Simulation summary

## InAl3BP5 (R3m), on the lattice of InAl3BAs5
r2SCAN results
mean distance to the closest neighbouring atom: 2.355 Å
d_avg (P site to first-shell neighbours): 2.435 Å

## rhombohedral GdRbTe2 (R-3m), on the lattice of RbCeTe2
PBEsol results
mean distance to the closest neighbouring atom: 3.267 Å
mean bond length between the Gd site and its 6 nearest neighbours: 3.132 Å

## VPdAu (Pmmm), +2% uniaxial strain along [001], other dimensions held
r2SCAN results
mean distance to the closest neighbouring atom: 2.736 Å
min. Pd–1NN distance: 2.700 Å
longest Pd bond length in the first coordination shell: 2.907 Å

## Au4In3Sb3 (P3m1), +2% biaxial strain in the (0001) plane, other dimensions held
r2SCAN results
mean distance to the closest neighbouring atom: 2.857 Å
min. Au–1NN distance: 2.798 Å
longest Au bond length in the first coordination shell: 3.240 Å

## In6WO12 (R-3), +5.4% shear strain between [1-100] and [0001]
r2SCAN results
mean distance to the closest neighbouring atom: 2.024 Å
min. W–1NN distance: 1.919 Å
longest W bond length in the first coordination shell: 1.949 Å

## tetragonal AuTi3 (P4/mmm), on the lattice of Zr3Au
r2SCAN results
mean distance to the closest neighbouring atom: 3.063 Å
mean bond length between the Ti site and its 12 nearest neighbours: 3.138 Å

## cubic NbO (Pm-3m), +4.5% shear strain between [001] and [110]
r2SCAN results
mean distance to the closest neighbouring atom: 2.109 Å
min. Nb–1NN distance: 2.109 Å
longest Nb bond length in the first coordination shell: 2.109 Å

## hexagonal CdPbZr4C2 (P-6m2), on the lattice of Zr4GeCdC2
r2SCAN results
mean distance to the closest neighbouring atom: 2.481 Å
mean bond length between the Pb site and its 6 nearest neighbours: 3.080 Å

## tetragonal InAuAg2 (P4/mmm), on the lattice of Ni2AuIn
r2SCAN results
mean distance to the closest neighbouring atom: 2.689 Å
mean bond length between the Ag site and its 12 nearest neighbours: 2.738 Å

## post-perovskite MgGeO3 (Cmcm), +1% biaxial strain in the (001) plane, other dimensions held
r2SCAN results
mean distance to the closest neighbouring atom: 1.938 Å
min. Ge–1NN distance: 1.903 Å
longest Ge bond length in the first coordination shell: 1.923 Å

## hexagonal MoP (P-6m2), +2% biaxial strain in the (11-20) plane, other dimensions held
r2SCAN results
mean distance to the closest neighbouring atom: 2.484 Å
min. P–1NN distance: 2.484 Å
longest P bond length in the first coordination shell: 2.496 Å

## delta-Ni2Al3 (P-3m1), +1.5% shear strain between [1-100] and [0001]
r2SCAN results
mean distance to the closest neighbouring atom: 2.417 Å
min. Ni–1NN distance: 2.414 Å
longest Ni bond length in the first coordination shell: 2.721 Å

## tetragonal Cd2TeSO8 (P-4m2), on the lattice of Mg2TeSO8
HSE06 results
mean distance to the closest neighbouring atom: 1.641 Å
mean bond length between the Cd site and its 4 nearest neighbours: 1.979 Å

## tetragonal NiLaAs2 (P4/nmm), +2% biaxial strain in the (001) plane, other dimensions held
r2SCAN results
mean distance to the closest neighbouring atom: 2.714 Å
min. La–1NN distance: 3.206 Å
longest La bond length in the first coordination shell: 3.318 Å

## trigonal Bi4As2Se3 (P-3m1), +1.5% uniaxial strain along [1-100], other dimensions held
HSE06+D3 results
mean distance to the closest neighbouring atom: 2.878 Å
min. Se–1NN distance: 2.835 Å
longest Se bond length in the first coordination shell: 3.085 Å

## orthorhombic Co2Pt3Mo3 (Pmm2), on the lattice of Mo3Ru3Co2
PBEsol results
mean distance to the closest neighbouring atom: 2.573 Å
mean bond length between the Pt site and its 12 nearest neighbours: 2.678 Å

## tetragonal Ag3CoSc4 (P4/mmm), +3.6% uniaxial strain along [001], other dimensions held
PBEsol results
mean distance to the closest neighbouring atom: 2.876 Å
min. Co–1NN distance: 2.734 Å
longest Co bond length in the first coordination shell: 2.734 Å

## α-Ti3C2Si, +1.5% shear strain between [11-20] and [0001]
r2SCAN results
mean distance to the closest neighbouring atom: 2.196 Å
min. C–1NN distance: 2.082 Å
longest C bond length in the first coordination shell: 2.196 Å

## tetragonal Hg3Mg2Te5 (I-4m2), +1.6% biaxial strain in the (001) plane, other dimensions held
HSE06 results
mean distance to the closest neighbouring atom: 2.845 Å
min. Te–1NN distance: 2.829 Å
longest Te bond length in the first coordination shell: 2.875 Å

## tetragonal GaK3F6 (I4/m), on the lattice of K3AlF6
HSE06 results
mean distance to the closest neighbouring atom: 2.109 Å
mean bond length between the Ga site and its 6 nearest neighbours: 1.892 Å

## K2H4CoSe2O10 (P-1), on the lattice of K2H4CoS2O10
PBEsol results
mean distance to the closest neighbouring atom: 1.577 Å
mean bond length between the Se site and its 4 nearest neighbours: 1.669 Å

## Ca2CuInO3S (P4/nmm), on the lattice of Sr2CuInO3S
HSE06 results
mean distance to the closest neighbouring atom: 2.251 Å
d_avg (Ca site to first-shell neighbours): 2.427 Å

## cubic Ti2FeS4 (F-43m), +3% biaxial strain in the (111) plane, other dimensions held
PBEsol results
mean distance to the closest neighbouring atom: 2.314 Å
min. S–1NN distance: 2.239 Å
longest S bond length in the first coordination shell: 2.483 Å

## rhombohedral CuCo2Hf4 (R-3m)
r2SCAN results
remark: doubtful
mean distance to the closest neighbouring atom: 2.638 Å
c-axis length: 21.28 Å